Simulation summary

α-quartz SiO2(0001) with 9.7 F per nm², C atom (bonded to 3 H and O) of intact adsorbed MeOH, coverage 0.70 × 10¹⁴ cm⁻² by r²SCAN ΔSCF on r²SCAN+rVV10 geometries (remark: its lab check passed, but had no case like this) => C 1s BE (vs. E_vac of the adsorbate-free surface, one-point calibration to experiment) 293.12 eV
hydroxylated monoclinic HfO2(-111) slab carrying 2.3 terminal OH groups, 2.3 bridging OH groups and 2.3 H2O molecules per square nanometer of surface, C atom (in C6H19HfN3; bonded to 3 H and N; C-N 1.47 Å; one of 2 alike) of reacted Hf(NMe2)4 (split into C6H19HfN3 (with H from the slab, on Hf and O) and C2H7N (with H from the slab, with no bond to the surface)), coverage 0.76 × 10¹⁴ cm⁻² by PBEsol ΔSCF on r²SCAN+rVV10 geometries (remark: its lab check passed, but had no case like this; other products may be lower) => C 1s BE (vs. E_vac of the adsorbate-free surface, one-point calibration to experiment) 291.19 eV